Q: What does DFT-r2SCAN give for ZnPb4Se5 [R-3m]?
A: The hole effective mass m<sub>h</sub>* harmonically averaged over directions is 0.152 m_0.

Task: estimate the DFT-PBEsol result for RuAgCo [Pmm2].
Answer: heat of formation 0.4 eV/atom

Task: estimate the mBEEF result for MoSnS<sub>2</sub>Se<sub>2</sub> [C2/m] (remark: doubtful: it includes the strain energy of another functional's geometry).
Answer: heat of formation -0.3 eV/atom

Q: What does r2SCAN+rVV10 give for ordered SrMg<sub>0.5</sub>Hg<sub>0.5</sub>As<sub>2</sub> [I-4m2]?
A: The calculated bandgap energy is 0.0 eV.